Simulation summary

With r²SCAN+rVV10, we obtain for the reaction [C2H5O]* + MoO2Cl2 → Cl* + [C2H5O]MoO2Cl* at a full inhibitor layer of ethanol (bound by EtOH → C2H5O* + ½ H2; 5.4 per nm²), less one molecule per cell, on clean Co(0001) (1.47 nm² cell) (remark: not checked against measurements; the reference layer relaxed to a lower form) a reaction energy (from the separated reactants to the adsorbed products) of -2.83 eV and a reaction energy (from the separated reactants to the separated products) of -0.53 eV. Calculations on SiCl2(a) → SiCl(a) + Cl(a) on the Si-terminated (112) face of the tetragonal polymorph of MoSi2 with RPBE//rev-vdW-DF2 (remark: not checked against measurements; the surface itself rearranges) yield a reaction energy (each species adsorbed separately) of -0.37 eV. With rev-vdW-DF2, we obtain for cyclo[C(C(C)(CH3))CHCHC(CH3)CHCH]* + O* → cyclo[C(C(C)(CH3))CHCHC(CH2)CHCH]* + OH* on Ru(0001) (remark: not checked against measurements) a reaction energy (each species adsorbed separately) of 0.42 eV. With r²SCAN+rVV10//rev-vdW-DF2, we obtain for the surface step MoF2* + H* → MoF* + HF* on the (110) face of molybdenum (remark: this method puts whole depositions too far uphill) a reaction energy (each species adsorbed separately) of 2.13 eV.